* Ni2MoGe3 [Pmc21], (110) surface, 9.8 Å film: r2SCAN meta-GGA specific surface energy 1.86 J/m²
* P2PtSc6Se3 [P-1, triclinic], point defect V(Se)^{0} (site 2 of 2), 36-atom cell: r²SCAN+D3(BJ) mean density of states in a window of roughly ±0.4 eV centred on E_F 0.523 states/eV per atom
* Br2Cl2H2LiRb [C2, monoclinic]: TASK harmonic mean of the directional hole effective masses 1.890 m_e
* N2RbV [I-42d, tetragonal]: optB86b-vdW atomic volume 17.1 A^3/atom
* AsMgPt [F-43m, cubic], point defect Mg(Pt)^{0}, 48-atom cell: mBEEF mean density of states in a window of roughly ±0.4 eV centred on E_F 0.392 states/eV per atom
* Sc4In3N7 [R3], O substituting for N (site 2 of 3), 1 in 14: SevenNet-0 (machine-learned potential) substitutional energy -2.26 eV
* B3V [C2/m, monoclinic]: DFT (PBEsol) ΔE_f -0.57 eV atom⁻¹
* CTi2V(11-20) [P6_3/mmc, hexagonal], 4.4 Å film: r2SCAN meta-GGA specific surface energy 2.36 J/m²
* Zr4NbGa3 [I4/mcm]: HSE06 hybrid DFT ΔE_f -0.57 eV atom⁻¹
* scheelite-type yttrium orthovanadate, point defect Ge(V), 25% Ge: AM05 cell spin magnetic moment 1 μB, largest on-site spin moment 0.132 μB
* BLiO3Sr [P2_1/c, monoclinic], point defect Ge(B), 1 in 4: rev-vdW-DF2 cell spin magnetic moment 1 μB, largest on-site spin moment 0.251 μB
* AlGa4N2P3, (11-20)-oriented film, about 7 Å thick (on the ordered crystal's own axes): DFT (PBEsol) CBM depth below vacuum 4.32 eV
* GaNbO4 (gallium niobate) [C2/m, monoclinic], point defect Zn(Ga), 16.7% Zn: HSE06 hybrid DFT a 12.59 Å, unit-cell parameter b 3.782 Å, lattice constant c 6.643 Å, mean distance between the dopant and its 6 nearest neighbours 2.133 Å, relative variation of the volume per atom 1.281 %
* Br3Cl2Cs2In [Cm, monoclinic]: SG4 ΔE_f -1.47 eV atom⁻¹
* Pt3ZnSb2 [Cmcm]: vdW-DF2 mean density of states in a window of roughly ±0.4 eV centred on E_F 0.471 states/eV per atom
* FeNi3V2Zn6 [I4mm, tetragonal]: DFT (PBEsol) (remark: doubtful) atomic volume 12.2 A^3/atom
* SbSc2Se(001) [Pmmn, orthorhombic], 13.8 Å film: r2SCAN meta-GGA specific surface energy 1.03 J/m²
* Ga6InP7 [R3, rhombohedral], point defect V(Ga)^{0} (site 2 of 2), 28-atom cell: r²SCAN+D3(BJ)-ATM (remark: doubtful: the moment doesn't fit the electron count, so bands are partly filled on this k-mesh) cell spin magnetic moment 2.778 μB, largest on-site spin moment 0.383 μB
* Al3Cu4W, (110)-oriented film, about 8 Å thick, with Ta for the outermost Al: rev-vdW-DF2 mean density of states in a window of roughly ±0.2 eV centred on E_F 0.663 states/eV per atom
* PbSe2Sn [R-3m, rhombohedral]: DFT (PBEsol) atomic volume 27.3 A^3/atom
* Ni2Pb3SnZn [Cm, monoclinic]: r2SCAN meta-GGA mean density of states in a window of roughly ±0.4 eV centred on E_F 0.412 states/eV per atom, excess enthalpy over a mechanical mixture of R-3m Ni2ZnSn4 and R-3m Ni2ZnPb4 2.019 meV/atom
* V2Mn3CoSi2 [R3m], neutral Mn vacancy (site 1 of 3), 32-atom cell: r2SCAN meta-GGA average outward breathing displacement of the defect's nearest neighbours -0.071 Å, maximum host-atom displacement Δr_max 0.099 Å
* Ba4TeI4 [C2/m]: HSE06 hybrid DFT mean density of states in a window of roughly ±0.2 eV centred on E_F 0.360 states/eV per atom
* HgSeTeZn(100) [Pmn2_1, orthorhombic], 8.5 Å film: r2SCAN meta-GGA avg. NN distance r_NN 2.534 Å, distance between the top and bottom atomic planes of the slab 7.308 Å, minimum distance between any two atoms 2.394 Å
* MgO3V [Cmcm, orthorhombic]: DFT (PBEsol) (remark: without LO-TO splitting) highest phonon wavenumber at q = 0 (without LO–TO splitting) 980 cm-1
* AgNbRb2S4(100) [Fddd, orthorhombic], 5.8 Å film: HSE06 hybrid DFT CBM depth below vacuum 3.22 eV
* CuLa3 [Imm2, orthorhombic]: DFT (PBEsol) (remark: without LO-TO splitting) highest phonon wavenumber at q = 0 (without LO–TO splitting) 124 cm-1
* MoNb2(001) [I4/mmm, tetragonal], 14.6 Å film: SG4 workfunction 3.72 eV
* orthorhombic potassium cyanide [Pmmn, orthorhombic], point defect S(N), 1 in 8: revM06 computed ε(lowest unoccupied) − ε(highest occupied) 3.371 eV, cell spin magnetic moment 1 μB, largest on-site spin moment 0.366 μB
* Cs2IrO6Pd [P-3m1, trigonal], point defect V(Cs)^{0}, 30-atom cell: mTASK (remark: not the ground state) cell spin magnetic moment 8.005 μB, largest on-site spin moment 1.444 μB
* Ge3NbTa4 [I4/mcm, tetragonal]: optB88-vdW mean density of states in a window of roughly ±0.4 eV centred on E_F 0.526 states/eV per atom
* stannite silver zinc tin sulfide, point defect W(Sn), 1 in 4: HSE06 hybrid DFT (remark: doubtful: it includes the strain energy of another functional's geometry) substitutional energy 1.40 eV